Computed values

C1 Ti1 (Fm-3m), cleavage along the (311) plane, cleaved between atomic layers 0.65 Å apart, one surface C-terminated and the other Ti-terminated by RPBE on rescaled r²SCAN geometries (remark: not checked against measurements; may depend on the slab's thickness) → relaxed work of separation (both faces together, in the 1×1 cell) 5.18 J/m²
Ru (P63/mmc), cleavage through a sheet of interstitial H in the (0001) plane, 15.79 H per nm² or 1 per primitive cell of the plane, neutral cell, cut between atomic planes 2.13 Å apart by r2SCAN meta-GGA (remark: not checked against measurements) → relaxed work of separation (both faces together) 3.36 J/m²
Si (Fd-3m), cleavage along the (211) plane, a cut that shares one atomic plane's atoms between the two sides, reconstructed in a cell of 3.85 × 18.84 Å by PBEsol on rescaled r²SCAN geometries (remark: not checked against measurements; may depend on the slab's thickness; the slab may have begun to change phase, so it may depend on the thickness; may be of another magnetic state) → relaxed work of separation (both faces together, for the lowest structure found in r2SCAN) 2.84 J/m²
Al (Fm-3m), cleavage along a (111) plane doped with Ga at Al sites, gallium sheet concentration 3.63/nm², equivalent to 1 in every 4 primitive planar cells, neutral supercell, split at an interlayer distance of 2.30 Å by r²SCAN+rVV10 on r²SCAN geometries (remark: not checked against measurements) → relaxed work of separation (both faces together) 2.06 J/m²
Co (P63/mmc), cleavage along a (0001) plane doped with Ge at Co sites, germanium sheet concentration 4.78/nm², equivalent to 1 in every 4 primitive planar cells, neutral supercell, split at an interlayer distance of 1.98 Å by r²SCAN on rescaled PBEsol geometries (remark: not checked against measurements) → relaxed work of separation (both faces together) 3.49 J/m²
Cu (Fm-3m), cleavage along a (111) plane doped with Ru at Cu sites, ruthenium sheet concentration 4.52/nm², equivalent to 1 in every 4 primitive planar cells, neutral supercell, split at an interlayer distance of 2.06 Å by r²SCAN+rVV10 on r²SCAN geometries (remark: not checked against measurements) → relaxed work of separation (both faces together) 4.00 J/m²
ZrC (Fm-3m), cleavage on the (111) plane, with a stepped cut in a cell of 6.66 × 6.66 Å at 60° by PBEsol on rescaled r²SCAN geometries (remark: not checked against measurements; may depend on the slab's thickness; may be of another magnetic state) → relaxed work of separation (both faces together, for the lowest structure found in r2SCAN) 5.79 J/m²
RuAl (Pm-3m), cleavage on the (100) plane, cut between atomic planes 1.49 Å apart, with Ru outermost on one side and Al on the other by r²SCAN+rVV10 on r²SCAN geometries (remark: not checked against measurements; r2SCAN probably overstates the clean faces' magnetism) → relaxed work of separation (both faces together, in the 1×1 cell) 6.20 J/m², rigid work of separation (both faces together, unrelaxed) 6.67 J/m², peak traction (in rigid separation, estimated at r2SCAN's peak opening) 38.2 GPa
Al2 O3 (R-3c), cleavage along the (01-12) plane, α-Al2O3 structure type, two oxygen-terminated surfaces, bulk layer spacing 1.35 Å at the cut by r2SCAN meta-GGA (remark: not checked against measurements) → relaxed work of separation (both faces together, in the 1×1 cell) 3.90 J/m², rigid work of separation (both faces together, unrelaxed) 5.02 J/m², peak traction (in rigid separation) 43.1 GPa, opening at the peak traction 0.41 Å, rigid work of separation per broken bond 1.91 eV
F1 Li1 (Fm-3m), cleavage along the (110) plane, cleaved between atomic layers 1.41 Å apart, each surface terminated by both Li and F by PBEsol on rescaled r²SCAN geometries (remark: not checked against measurements) → relaxed work of separation (both faces together, in the 1×1 cell) 1.673 J/m², rigid work of separation (both faces together, unrelaxed) 1.887 J/m², peak traction (in rigid separation, estimated at r2SCAN's peak opening) 13.6 GPa
HfN (Fm-3m), cleavage on the (110) plane, cut between atomic planes 1.60 Å apart, with Hf and N outermost on both sides by PBEsol on rescaled r²SCAN geometries (remark: not checked against measurements) → relaxed work of separation (both faces together, in the 1×1 cell) 5.97 J/m², rigid work of separation (both faces together, unrelaxed) 6.34 J/m², peak traction (in rigid separation, estimated at r2SCAN's peak opening) 44.7 GPa
Ir (Fm-3m), (111) cleavage with H occupying interstitial sites on the fracture plane, hydrogen sheet concentration 3.91/nm², equivalent to 1 in every 4 primitive planar cells, neutral supercell, split at an interlayer distance of 2.22 Å by r2SCAN meta-GGA (remark: not checked against measurements) → relaxed work of separation (both faces together) 4.01 J/m²
Hf1 O2 (P21/c), cleavage along the (001) plane, baddeleyite-type, setting with a < b < c and β = 100°, cut at an interlayer spacing of 0.21 Å, O termination on both faces by r²SCAN+rVV10 on r²SCAN geometries (remark: not checked against measurements) → relaxed work of separation (both faces together, in the 1×1 cell) 4.09 J/m², rigid work of separation (both faces together, unrelaxed) 5.45 J/m², peak traction (in rigid separation, estimated at r2SCAN's peak opening) 39.8 GPa
O2 Si1 (P3121), cleavage along the (0001) plane, α-quartz structure, cut between atomic planes 0.54 Å apart, with O outermost on both sides, reconstructed in a cell of 4.91 × 8.51 Å by PBEsol on rescaled r²SCAN geometries (remark: not checked against measurements; may depend on the slab's thickness; the slab may have begun to change phase, so it may depend on the thickness) → relaxed work of separation (both faces together, for the lowest structure found in r2SCAN) 0.863 J/m²
CdTe (F-43m), cleavage on the (111) plane, with a stepped cut in a cell of 9.27 × 9.27 Å at 60° by HSE06 on r²SCAN geometries (remark: not checked against measurements; may depend on the slab's thickness) → relaxed work of separation (both faces together, for the lowest structure found in r2SCAN) 0.721 J/m²
Mo (Im-3m), cleavage along the (100) plane, split where the atomic layer spacing is 1.58 Å by r²SCAN+rVV10 on r²SCAN geometries (remark: not checked against measurements; r2SCAN probably overstates the clean faces' magnetism) → relaxed work of separation (both faces together, in the 1×1 cell) 7.69 J/m², rigid work of separation (both faces together, unrelaxed) 8.29 J/m², peak traction (in rigid separation, estimated at r2SCAN's peak opening) 45.2 GPa
Fe (Im-3m), cleavage on the (110) plane, cut between atomic planes 1.97 Å apart by RPBE on rescaled PBEsol geometries (remark: not checked against measurements) → relaxed work of separation (both faces together, in the 1×1 cell) 4.41 J/m², rigid work of separation (both faces together, unrelaxed) 4.41 J/m², peak traction (in rigid separation, estimated at PBEsol's peak opening) 30.0 GPa
Pt (Fm-3m), cleavage along the (110) plane, stepped cut, 2.79 × 7.88 Å cell by RPBE on rescaled r²SCAN geometries (remark: not checked against measurements) → relaxed work of separation (both faces together, for the lowest structure found in r2SCAN) 2.92 J/m²
C (Fd-3m), cleavage along the (110) plane, split where the atomic layer spacing is 1.26 Å by r²SCAN+rVV10 on r²SCAN geometries (remark: not checked against measurements) → relaxed work of separation (both faces together, in the 1×1 cell) 11.99 J/m², rigid work of separation (both faces together, unrelaxed) 14.76 J/m², peak traction (in rigid separation, estimated at r2SCAN's peak opening) 132.2 GPa
TaC (Fm-3m), cleavage on the (110) plane, cut between atomic planes 1.58 Å apart, with Ta and C outermost on both sides by r²SCAN+rVV10 on r²SCAN geometries (remark: not checked against measurements; may depend on the slab's thickness; r2SCAN probably overstates the clean faces' magnetism) → relaxed work of separation (both faces together, in the 1×1 cell) 7.62 J/m²
Al1 N1 (P63mc), cleavage along the (01-12) plane, wurtzite structure, a corrugated cut whose sides interlock by 0.61 Å, with N outermost on both sides by PBEsol on rescaled r²SCAN geometries (remark: not checked against measurements; may depend on the slab's thickness) → relaxed work of separation (both faces together, in the 1×1 cell) 7.29 J/m²